A nearest-neighbor S_{O}–S_{O} pair in monoclinic hafnium oxide (charge -1, spin 1/2, on the O site with 3 Hf at a mean 2.08 Å and the O site with 3 Hf at a mean 2.08 Å, about C1 symmetry, nucleus: S with 4 Hf at 2.40 to 3.09 Å and 1 O at 2.72 Å, part of the defect, 2.41 Å from the atom with the most spin) was studied in r2SCAN on HSE06 geometries (remark: the isotropic part lacks core polarization), where its isotropic ³³S hyperfine coupling a equals 2.88 MHz and its axial ³³S hyperfine coupling b (A∥ = a + 2b) equals -0.29 MHz.